Computed values

compound	symmetry	functional	remark	top zone-centre optical mode [cm-1]
MgTiPt6	P4/mmm	EAM (force field)	without LO-TO splitting	363